Within ωB97M-V//ωB97X-D3(BJ), gaseous V(SiH3)3 (name: tris(silyl)vanadium) is found to have a weight of V-centered 3d orbitals in the rearranged anion's excess-electron orbital of 73 %, a weight of Si-centered 3p orbitals in the rearranged anion's excess-electron orbital of 15 %, a weight of H-centered 1s orbitals in the rearranged anion's excess-electron orbital of 5 %, a weight of Si-centered 3s orbitals in the rearranged anion's excess-electron orbital of 4 % and an RMS radius of the excess-electron orbital in the rearranged anion of 1.6 Å.